Calculated properties

According to r2SCAN meta-GGA, hexagonal KHgPb (P6_3/mmc, #194) has a formation energy per atom of -0.2 eV atom⁻¹.
According to HSE06+D3, hexagonal NaCuZn3Te4 (P6_3mc, #186) has a computed SOC-corrected band gap of 1.79 eV and a ΔE vs. competing phases of 68 meV per atom.